{"formula": "Cd2Zn3S4Se", "sg": "R3m", "xc": "PBEsol", "average electron effective mass [mₑ]": 0.13}
{"formula": "YSc3In3N7", "sg": "I4mm", "xc": "PBE", "remark": "doubtful: the gap is so narrow that the bands may be inverted", "average electron effective mass [mₑ]": 0.23}
{"formula": "CdO3Sn", "sg": "No. 12", "case": "+2.4% uniaxial deformation along [010], cell otherwise fixed", "xc": "TPSS", "average electron effective mass [mₑ]": 0.19}
{"formula": "orthorhombic GeMgN2", "case": "(001) plane strained biaxially by +2%", "xc": "vdW-DF-cx", "average electron effective mass [mₑ]": 0.23}
{"formula": "4H-BaMnO3", "case": "+3% biaxial (11-20) strain at constant perpendicular cell length", "xc": "PBEsol", "remark": "not the ground state", "average electron effective mass [mₑ]": 0.72}
{"formula": "O6Pb2SnTi", "sg": "No. 123", "xc": "PBE", "remark": "doubtful", "average electron effective mass [mₑ]": 0.72}
{"formula": "Al3As2P", "sg": "No. 156", "case": "(11-20) plane strained biaxially by +0.5%", "xc": "PBEsol", "remark": "doubtful", "average electron effective mass [mₑ]": 0.32}
{"formula": "In3O6Sc", "sg": "No. 146", "xc": "PBEsol", "average electron effective mass [mₑ]": 0.26}
{"formula": "chalcopyrite As2MgSi", "xc": "PBE", "average electron effective mass [mₑ]": 0.35}
{"formula": "InS", "case": "sheet", "xc": "r²SCAN", "average electron effective mass [mₑ]": 0.38}
{"formula": "c-BP", "xc": "LDA", "average electron effective mass [mₑ]": 0.31, "experimental value": "electron mass = 0.67 m_e (zincblende, 300 K)"}
{"formula": "Al2BiLaO6", "sg": "No. 155", "case": "(0001) plane strained biaxially by +1.5%", "xc": "r²SCAN", "average electron effective mass [mₑ]": 0.34}
{"formula": "AlAs4Ga3", "sg": "No. 38", "case": "pressure: 4 GPa", "xc": "PBE", "average electron effective mass [mₑ]": 0.05}
{"formula": "Al3As2Sb", "sg": "No. 156", "case": "+4.5% [11-20]/[1-100] shear strain", "xc": "PBE", "average electron effective mass [mₑ]": 0.09}
{"formula": "GeSi2O6", "sg": "C2", "xc": "PBEsol", "average electron effective mass [mₑ]": 0.52}
{"formula": "Mg6S4SeTe", "sg": "No. 156", "xc": "AM05", "average electron effective mass [mₑ]": 0.24}
{"formula": "GaInO3 II", "case": "pressure: 3 GPa", "xc": "r²SCAN", "average electron effective mass [mₑ]": 0.23}
{"formula": "Al2Ge4O11", "sg": "No. 2", "case": "uniaxial strain ∥ [010]: +1%", "xc": "rev-vdW-DF2", "average electron effective mass [mₑ]": 0.43}
{"formula": "Al2O6SrZr", "sg": "No. 123", "xc": "revTPSS", "average electron effective mass [mₑ]": 0.58}
{"formula": "MgSe2Zn", "sg": "No. 160", "xc": "GLLB-SC", "average electron effective mass [mₑ]": 0.16}
{"formula": "Cd3Mg3Se8Zn2", "sg": "No. 6", "xc": "rSCAN", "average electron effective mass [mₑ]": 0.14}
{"formula": "CHf", "sg": "No. 186", "xc": "PBEsol", "average electron effective mass [mₑ]": 0.41}
{"formula": "MgTa2O6", "sg": "P42/mnm", "case": "at 16 GPa", "xc": "revPBE", "average electron effective mass [mₑ]": 1.34}
{"formula": "Ga4TeSe3", "sg": "P3m1", "case": "-0.5% uniaxial strain along [0001]", "xc": "r²SCAN+D3(BJ)", "average electron effective mass [mₑ]": 0.12}